First-principles data

GeH2(SiH3)-SiH3 + H2O2 reaction in water (Ge–Si bond oxidation, cluster model of SiGe), 2 additional explicit water molecules, 1 M etchant, stepwise oxidation | LC-ωPBE-D3(BJ)/SMD//B3LYP-D4 (remark: this method missed its lab check; the change with temperature is unreliable; ωB97M-V's barriers for Ge and SiGe are far above those from measured etch rates) | log10 of the Eyring rate per bond in s⁻¹ (80 °C, 1 mol/L of etchant) -12.1
aqueous ScCl2(H2O)-NHSc(OH)2(H2O) + F⁻ reaction (Sc–N cleavage, ScN cluster model), pathway with the entering group first bound to the metal, at 1 M etchant with 3 more explicit waters | ωB97M-V/C-PCM//B3LYP-D4 (remark: this method missed its lab check; the change with temperature is unreliable; the metal has fewer neighbors than in many solids, so may react far more easily than its film; the metal may hold too few waters; ωB97M-V's barriers on metals are below measured ones; forms with a further bridge, which can be much lower, were left out) | log10 of the Eyring rate per bond in s⁻¹ (80 °C, 1 mol/L of etchant) 1.5
the aqueous oxidation of the Si-Si bond of Si(OH)3-SiH2F (a cluster model of silicon) by peracetic acid, 3 further explicit waters, etchant at 1 mol/L, multistep oxidation | ωB97M-V/C-PCM//B3LYP-D4 (remark: this method missed its lab check; the change with temperature is unreliable; a lower path may exist) | log10 of the Eyring rate per bond in s⁻¹ (80 °C, 1 mol/L of etchant) 1.8
aqueous Si-O bond rupture in the Si(OH)3-OSi(NH2)3 cluster model of Si oxynitride with HF as the etching species, associative pathway, 3 additional explicit waters, etchant concentration 1 mol/L | ωB97M-V/C-PCM//B3LYP-D4 (remark: this method missed its lab check; the change with temperature is unreliable) | log10 of the Eyring rate per bond in s⁻¹ (80 °C, 1 mol/L of etchant) 6.5
the aqueous cleavage of the Zr-O bond of Zr(OH)3-OZr(OH)3 (a cluster model of ZrO2) by OH⁻, 1 further explicit water, etchant at 1 mol/L, hydrolysis | r2SCAN-D4/SMD//B3LYP-D4 (remark: this method missed its lab check; the change with temperature is unreliable; the metal has fewer neighbors than in many solids, so may react far more easily than its film; the metal may hold too few waters; with so few waters the barrier may be far off; ωB97M-V's barriers on metals are below measured ones; forms with a further bridge, which can be much lower, were left out) | log10 of the Eyring rate per bond in s⁻¹ (80 °C, 1 mol/L of etchant) 4.9
Sn–N bond-breaking step in wet etching of surface-oxidized tin nitride by aqueous HF with H3O⁺ (Sn(OH)3-NHSn(OH)3 cluster), explicit solvation by 3 extra waters, 1 molar etchant in preassociated form, bond from metal to entering group formed first | r2SCAN-D4/SMD//B3LYP-D4 (remark: this method missed its lab check; the change with temperature is unreliable; the metal has fewer neighbors than in many solids, so may react far more easily than its film; the metal may hold too few waters; ωB97M-V's barriers on metals are below measured ones; forms with a further bridge, which can be much lower, were left out) | log10 of the Eyring rate per bond in s⁻¹ (80 °C, 1 mol/L of preassociated etchant) 1.1
aqueous-phase scission of the silicon–germanium bond in SiH(GeH3)(OH)-GeH3 (a molecular model for SiGe) by the NH2O⁻ ion, associative pathway, 3 additional explicit waters, etchant concentration 1 mol/L | r2SCAN-D4/SMD//B3LYP-D4 (remark: this method missed its lab check; the change with temperature is unreliable; ωB97M-V's barriers for Ge and SiGe are far above those from measured etch rates) | log10 of the Eyring rate per bond in s⁻¹ (80 °C, 1 mol/L of etchant) 7.2
hydrolysis of the Si–O bond in the SiO2 cluster model Si(OSiH3)F2-OSiH3 by H2O in aqueous solution, no explicit water beyond the model, etchant concentration 1 mol·L⁻¹, direct mechanism, no adduct formed | ωB97M-V/C-PCM//B3LYP-D4 (remark: this method missed its lab check; the change with temperature is unreliable) | log10 of the Eyring rate per bond in s⁻¹ (80 °C, in pure water) -6.9 | log10 of the Eyring rate per bond in s⁻¹ (160 °C, in pure water) -4.2
the aqueous cleavage of the Ge-O bond of GeH2(SiH3)-OH (a cluster model of SiGe) by F⁻, 3 further explicit waters, etchant at 1 mol/L, associative path | ωB97M-V/SMD//B3LYP-D4 (remark: this method missed its lab check; rough, as its top isn't a saddle) | log10 of the Eyring rate per bond in s⁻¹ (25 °C, 1 mol/L of etchant) -2.4 | log10 of the second-order Eyring rate constant per bond in L mol⁻¹ s⁻¹ (25 °C, dilute limit) -2.4
the aqueous cleavage of the Si-Si bond of SiH2(SiH3)-SiH3 (a cluster model of silicon) by HF, 4 further explicit waters, etchant at 1 mol/L, direct path with no adduct | ωB97M-V/C-PCM//B3LYP-D4 (remark: this method missed its lab check; the change with temperature is unreliable) | log10 of the Eyring rate per bond in s⁻¹ (80 °C, 1 mol/L of etchant) -5.9
aqueous acid hydrolysis of the Si-H bond of Si(SiH3)2F-H, a cluster model of silicon, with H3O⁺, associative pathway, 3 additional explicit waters, etchant concentration 1 mol/L | LC-ωPBE-D3(BJ)/SMD//B3LYP-D4 (remark: this method missed its lab check; the change with temperature is unreliable; probably too high, as the hydronium must stay beside the bond) | log10 of the Eyring rate per bond in s⁻¹ (80 °C, 1 mol/L of etchant) -4.9 | log10 of the Eyring rate per bond in s⁻¹ (160 °C, 1 mol/L of etchant) -3.3
hydrolysis of the Hf–O bond in the HfO2 cluster model Hf(OH)3-OHf(OH)3 by H2O in aqueous solution, model with 4 extra explicit waters, bond hydrolysis in pure water | ωB97M-V/C-PCM//B3LYP-D4 (remark: this method missed its lab check; the change with temperature is unreliable; the metal has fewer neighbors than in many solids, so may react far more easily than its film; the metal may hold too few waters; ωB97M-V's barriers on metals are below measured ones; forms with a further bridge, which can be much lower, were left out) | log10 of the Eyring rate per bond in s⁻¹ (80 °C, in pure water) 4.0 | log10 of the Eyring rate per bond in s⁻¹ (160 °C, in pure water) 5.6
the aqueous cleavage of the Si-Si bond of SiH(SiH3)2-SiH3 (a cluster model of silicon) by HF, 6 further explicit waters, etchant at 1 mol/L, direct path with no adduct | r2SCAN-D4/SMD//B3LYP-D4 (remark: this method missed its lab check; the change with temperature is unreliable) | log10 of the Eyring rate per bond in s⁻¹ (80 °C, 1 mol/L of etchant) -6.7
aqueous-phase scission of the gallium–nitrogen bond in Ga(OH)F(H2O)-NHGa(OH)2(H2O) (a molecular model for GaN) by the OH⁻ ion, hydrolysis in 1 M etchant with 3 extra explicit solvent waters | ωB97M-V/C-PCM//B3LYP-D4 (remark: this method missed its lab check; the change with temperature is unreliable; the metal has fewer neighbors than in many solids, so may react far more easily than its film; the metal may hold too few waters; ωB97M-V's barriers on metals are below measured ones; forms with a further bridge, which can be much lower, were left out) | log10 of the Eyring rate per bond in s⁻¹ (80 °C, 1 mol/L of etchant) 6.4
the aqueous cleavage of the Si-Si bond of SiH2(OH)-SiH3 (a cluster model of silicon) by F⁻ with NH4⁺, 3 further explicit waters, etchant at 1 mol/L, its parts already together, associative path | r2SCAN-D4/SMD//B3LYP-D4 (remark: this method missed its lab check; the change with temperature is unreliable) | log10 of the Eyring rate per bond in s⁻¹ (80 °C, 1 mol/L of preassociated etchant) 3.0
aqueous cleavage of the Si-Si bond of SiH(OH)-Si on an edge of a ten-atom silicon cage capped with H, as on a (100) face (a cluster model of silicon), by F⁻ with NH4⁺, 1 M pre-complexed etchant, +3 explicit H2O, associative route | ωB97M-V/C-PCM//B3LYP-D4 (remark: this method missed its lab check; the change with temperature is unreliable; B3LYP-D4 and ωB97M-V disagree, so the saddle may be misplaced) | log10 of the Eyring rate per bond in s⁻¹ (80 °C, 1 mol/L of preassociated etchant) 4.7